Simulation summary

Ni2PdS4 (space group Cmmm, #65), at 3 GPa
functional: r2SCAN
remark: without LO-TO splitting
maximum zone-center phonon frequency (no LO-TO splitting): 333 1/cm

AgAlS2 (silver aluminum disulfide) (space group P6_3/mmc, #194)
functional: PBEsol
lowest Γ-point phonon frequency excluding acoustic modes (imaginary reported as negative): 16.56 1/cm
average high-frequency dielectric constant: 7.278
static refractive index n(0) averaged over directions: 2.698
birefringence (n_e − n_o): 0.243
experiment: AgAlS2 (chalcopyrite, I-42d): refractive index 2.3

Hf8Rh2AgAu (space group I4/mmm)
functional: TM
DOS within ~0.4 eV of E_F: 0.610 states/eV per atom
energy of mixing ΔE_mix (reference states: Hf4RhAu and Hf4RhAg, both in space group P4/mmm): -1.407 meV atom⁻¹

Cd5ZnSe4Te2 (space group P3m1, #156)
functional: PET-OMat-S (machine-learned potential)
G_Hill: 14.71 GPa
modulus of elasticity (Hill average): 39.41 GPa
C11: 59.09 GPa
C12: 32.22 GPa
C13: 28.50 GPa
C33: 73.87 GPa

KMgBO3 (space group C2/c, #15)
functional: PBEsol
remark: doubtful
hole effective mass (harmonic mean over directions): 2.786 m_e

Mg2ZrS2O2 (space group Cm, #8)
functional: r²SCAN+D3(BJ)-ATM
remark: doubtful: it includes the strain energy of another functional's geometry
energy of mixing ΔE_mix (reference states: Mg2ZrO4 and Mg2ZrS4, both in space group C2/m): 85.22 meV atom⁻¹

ordered Mg0.75Hg0.25S (space group P-43m, #215), +3% biaxial strain in the (110) plane, other dimensions held
functional: HSE06
computed smallest valence-to-conduction band gap at the same k-point: 2.691 eV

Cs2Cd2BrCl5 (space group Cm, #8), on the lattice of Cs2Pb2BrCl5
functional: GW (G₀W₀@HSE06)
computed smallest valence-to-conduction band gap at the same k-point: 5.271 eV